alpha-quartz SiO2 (P3221), B on Si's site next to interstitial Cu, charge +1, spin 1/2, about C1 symmetry, nucleus: O with 1 B at 1.54 Å, 1 Si at 1.66 Å and 1 Cu at 2.00 Å, 2.0 Å from the atom with the most spin
functional: HSE
isotropic ¹⁷O hyperfine coupling a: -51.5 MHz
axial ¹⁷O hyperfine coupling b (A∥ = a + 2b): -12.3 MHz
quadrupole coupling eQVzz/h of ¹⁷O: 6.62 MHz
field-gradient asymmetry η: 0.48
net spin on the atom (in its Voronoi cell): 0.066 electrons
net s spin on the atom (in its PAW sphere): 0.006 electrons

monoclinic HfO2 (P21/c), interstitial H, charge 0, spin 1/2, about C1 symmetry, nucleus: O with 3 Hf at 2.05 to 2.14 Å and 1 H at 2.18 Å, 2.18 Å from the atom with the most spin
functional: PBEsol on HSE06 geometries
remark: this charge is never the stable one
isotropic ¹⁷O hyperfine coupling a: -15.1 MHz
axial ¹⁷O hyperfine coupling b (A∥ = a + 2b): -4.55 MHz
quadrupole coupling eQVzz/h of ¹⁷O: -0.51 MHz
net spin on the atom (in its Voronoi cell): 0.028 electrons